Within r2SCAN meta-GGA, monoclinic Pd4Pt3Ga (C2/m, monoclinic) is found to have an avg. Bader vol. (Pd) of 14.4 Å3, an avg. Bader vol. (Pt) of 16.8 Å3 and an avg. Bader vol. (Ga) of 11.2 Å3.